DFT results

tetragonal GaCa$_4$P (P4/mmm, #123) | DFT (r2SCAN) | elastic stiffness constant C$_{11}$: 65.0 GPa | elastic stiffness constant C$_{12}$: 34.3 GPa | elastic stiffness constant C$_{13}$: 12.2 GPa | elastic stiffness constant C$_{33}$: 81.4 GPa | elastic stiffness constant C$_{44}$: 16.9 GPa | elastic stiffness constant C$_{66}$: 37.9 GPa
triclinic C$_{16}$H$_{14}$CoN$_4$O$_2$S$_2$ (P$\bar{1}$, #2) | r2SCAN+rVV10 | elastic stiffness constant C$_{44}$: 11.4 GPa | elastic stiffness constant C$_{55}$: 3.5 GPa | elastic stiffness constant C$_{66}$: 7.5 GPa | elastic stiffness constant C$_{14}$: -2.5 GPa | elastic stiffness constant C$_{15}$: 1.0 GPa | elastic stiffness constant C$_{16}$: 6.9 GPa
tetragonal CoMoBaP$_2$ (I$\bar{4}$m2, #119) | DFT (r2SCAN) | elastic stiffness constant C$_{11}$: 156 GPa | elastic stiffness constant C$_{12}$: 63.6 GPa | elastic stiffness constant C$_{13}$: 60.8 GPa | elastic stiffness constant C$_{33}$: 107 GPa | elastic stiffness constant C$_{44}$: 37.2 GPa | elastic stiffness constant C$_{66}$: 53.3 GPa
triclinic ordered CuIn$_{0.5}$Al$_{0.5}$SeS (P1, #1) | DFT (r2SCAN) | elastic stiffness constant C$_{11}$: 96.4 GPa | elastic stiffness constant C$_{12}$: 58.9 GPa | elastic stiffness constant C$_{13}$: 61.7 GPa | elastic stiffness constant C$_{22}$: 96.2 GPa | elastic stiffness constant C$_{23}$: 61.5 GPa | elastic stiffness constant C$_{33}$: 97.4 GPa